First-principles data

Pt5S2Se8 in P1, neutral Pt on the Se site (site 8 of 8), 30-atom supercell, referenced to the pure elements / r2SCAN meta-GGA (remark: doubtful: it includes the strain energy of another functional's geometry) / formation energy 1.3 eV
rutile VO2 in P42/mnm, (001) surface, 7.0 Å film / DFT (PBEsol) / work function 4.7 eV [observed: VO2 (P21/c): work function 4.81 eV]
IrMn in P4/mmm, (110) facet, d_slab = 3.7 Å / DFT (PBE) (remark: doubtful: it includes the strain energy of another functional's geometry) / surface formation energy 2.6 J m⁻²
FeCoB2 in Pmn2_1, (100) facet, d_slab = 9.0 Å / DFT (PBE) / density of states N(E) averaged over approximately EF ± 0.2 eV 0.584 states/eV per atom / degree of spin polarisation around EF -52.87 % / maximum local spin moment 2.175 Bohr magnetons
Sn2S3Te in R-3m / MACE-MPA-0+D3(BJ) (machine-learned potential) / VRH shear modulus G 21.30 GPa / Young's modulus E in the Hill approximation 54.67 GPa / C11 65.54 GPa / C12 24.39 GPa / C13 27.09 GPa / C33 97.16 GPa
Hf4Al2CN in P-3m1 / DFT (PBEsol) / density of states N(E) averaged over approximately EF ± 0.4 eV 0.332 states/eV per atom
GST-225 (Ge2Sb2Te5) in Cm, (010) facet, d_slab = 6.1 Å / MACE-MPA-0 (machine-learned potential) / surface formation energy 0.1 J m⁻²
1T-hafnium diselenide in P-3m1, two-dimensional crystal, 1 layer thick / MACE-MPA-0+D3(BJ) (machine-learned potential) / cleavage energy 0.4 J m⁻²
ScNbS4 in P2/m / rev-vdW-DF2 / density of states N(E) averaged over approximately EF ± 0.2 eV 0.142 states/eV per atom
CrGaO3 in R3c / DFT-LDA / maximum local spin moment 3.025 Bohr magnetons
ZrTiTe4 in P2/m, sheet, 2 layers / PBE+D3(BJ) / work function 4.9 eV
KMgSb in P63mc / HSE06@PBE / theoretical largest energy gap near the Fermi level 1.252 eV / theoretical HOMO-LUMO energy gap ΔEHL 1.252 eV
ThSbSe in P4/nmm, neutral Se-site vacancy, 24-atom supercell, referenced to the pure elements / r2SCAN meta-GGA / formation energy 4.6 eV
dhcp palladium in P6_3/mmc, (0001) facet, d_slab = 6.8 Å / MEAM (force field) / surface formation energy 1.4 J m⁻² [observed: Pd (fcc, Fm-3m): mean surface energy 2.1 J/m²]
Sc3Ga2N5 in I4/mmm, (110) facet, d_slab = 8.8 Å / DFT (PBEsol) / mean NN distance 2.122 angstrom / film thickness (nucleus to nucleus) 6.584 angstrom / minimum nearest-neighbour distance 2.063 angstrom
NbW2S4Se2 in Cm / PBE+D3(BJ) / average volume per atom 18 Å³/atom
calcium diantimonide (CaSb2) in Cmcm / DFT (PBEsol) / density of states N(E) averaged over approximately EF ± 0.4 eV 0.334 states/eV per atom
gallium(II) sulfide (GaS) in R-3m, two-dimensional crystal, 2-layer stack / DFT-LDA / cleavage energy 0.1 J m⁻²
NaCl-type strontia, (110) facet, d_slab = 3.6 Å / DFT (PBE) (remark: doubtful: it includes the strain energy of another functional's geometry) / surface formation energy 0.9 J m⁻²
NbRu3Al2 in P-3m1, (10-10) facet, d_slab = 3.8 Å / DFT (PBE) / work function 4.6 eV
magnesium germanium nitride (MgGeN2) in P3m1, (11-20) facet, d_slab = 9.6 Å / DFT (PBEsol) / surface formation energy 1.2 J m⁻²
In2GaAsSb2 in Imm2, (100) facet, d_slab = 8.9 Å / revPBE+D3 (remark: doubtful: it includes the strain energy of another functional's geometry) / surface formation energy 0.6 J m⁻²
K2TaSbO6 in P4/mmm, N substituting for O (next to 1 Sb and 1 Ta), 16.7% N / r2SCAN meta-GGA / a-axis lattice constant 4.010 angstrom / cell parameter along the c axis 8.031 angstrom / mean distance between the dopant and its 2 nearest neighbours 2.013 angstrom / lattice volume change on a per-atom basis 2.490 %
WO2F2 in Cmcm, sheet, 2 layers / rev-vdW-DF2 / theoretical bandgap energy 2.4 eV